formula & system & functional & result \\
\hline
WSe2 & Se knock-on, 2H stacking, CN = 3 (W), 150-atom cell, 0 K, cell parameters from r2SCAN+rVV10, launched in the [-1 0.04 0.96 0.42] direction, 4° off the nearest bond, miss distance 0.2 Å from the W atom 2.5 Å in front, one MD trajectory, 35.7 eV PKA & r2SCAN molecular dynamics & primary knock-on atom (PKA) kinetic energy Ek at a simulation time of 60.85 fs 6.54 eV; primary knock-on atom (PKA) kinetic energy Ek at a simulation time of 94.2 fs 2.72 eV; primary knock-on atom (PKA) kinetic energy Ek at a simulation time of 138.57 fs 0.35 eV; primary knock-on atom (PKA) kinetic energy Ek at a simulation time of 208.58 fs 1.20 eV; primary knock-on atom (PKA) kinetic energy Ek at a simulation time of 309.62 fs 0.90 eV; primary knock-on atom (PKA) kinetic energy Ek at a simulation time of 465.83 fs 1.06 eV \\
MoS2 & recoiling S atom, 2H polytype, bonded to 3 Mo, 150-atom cell at 0 K, at r2SCAN+rVV10's lattice, kicked along [-0.18 -0.82 1 0.12], 50° from pointing at a bonded neighbour, on a line that passes 0.8 Å from the Mo atom 3.9 Å ahead, one trajectory after a recoil of 24.8 eV & r2SCAN molecular dynamics & primary knock-on atom (PKA) kinetic energy Ek at a simulation time of 441.32 fs 0.15 eV; primary knock-on atom (PKA) kinetic energy Ek at a simulation time of 662.51 fs 0.00 eV \\